When AgLiTa2O6 in Cmmm (under an applied pressure of 2 GPa) is calculated with DFT-PBE, the cell parameter a is 7.750 angstrom, the b-axis lattice constant is 7.792 angstrom, the c lattice constant is 3.965 angstrom, the calculated density is 7.945 g cm⁻³, the average nearest-neighbour interatomic distance is 2.087 angstrom and the distance from tantalum to the closest atom in its first coordination shell is 1.982 angstrom.